DFT results

Within PET-MAD-S 1.6+D3(BJ) (machine-learned potential), TiSi2C3 (P63mc) is found to have a formation energy of -0.3 eV/atom.
Within LDA, FePt₂Ni (P4/mmm) is found to have a magnetic moment of 1.1 μB/atom.